HSE06 on r2SCAN geometries run on InGaZnO4 in the amorphous state, O atom (of a hydroxyl; neighbours Zn at 1.96 Å (which has 4 O), Zn at 2.14 Å (5 O), Ga at 2.30 Å (6 O); H at 0.983 Å; 0.98 Å from the defect) at interstitial H (charge +1; as a hydroxyl; nearest metals Ga at 2.5 Å, Zn at 2.5 Å, Zn at 2.7 Å, Ga at 2.8 Å and Ga at 3.0 Å) (remark: such values missed their lab check; a learned potential made the glass; includes a lasting rearrangement of the glass) finished: C_Q(¹⁷O) = -4.66 MHz, EFG asymmetry parameter η = 0.71